First-principles data

MoSi2-type Au2Al [I4/mmm], (101) surface, 12.4 Å film by vdW-DF → WF 4.51 eV
Ta2MoPd(110) slab [P4/mmm], 6.9 Å thin film by HSE → WF 4.65 eV
MgV5Ru6(001) slab [Immm], 18.9 Å thin film by r²SCAN → WF 4.85 eV
Mn2ZnC, (11-20) film, about 8 Å thick (on the ordered crystal's own axes) by r²SCAN (remark: doubtful) → WF 4.15 eV
MnAuZn2 [I-4m2], (100) surface, 8.0 Å film by r²SCAN → WF 4.33 eV
AuCu2Zn(110) slab [Pmmm], 4.4 Å thin film by HSE (remark: doubtful) → WF 4.55 eV
Ni5SnAs2, thin (001)-oriented layer, film thickness ~11 Å, plane indexed on the ordered lattice, P replacing the outermost As atoms by GGA-PBEsol → WF 5.23 eV
Sn3CuO4, substitutional P impurity at the O site (next to 4 Sn) in a sheet, sublattice concentration 1/16 by HISS (remark: doubtful) → WF 5.28 eV
HfMoN2(100) slab [Pnma], 8.1 Å thin film by GGA-PBEsol (remark: doubtful: the cell's symmetry or starting geometry may have kept it from a lower structure) → WF 4.46 eV
Ni3Fe(0001) slab [P63/mmc], 4.0 Å thin film by r²SCAN → WF 4.96 eV
Pt2Ag(0001) slab [P-3m1], 14.0 Å thin film by r²SCAN (remark: doubtful) → WF 5.86 eV
Hf4TaN4(001) slab [I4/m], 4.5 Å thin film by r2SCAN+SOC → WF 2.91 eV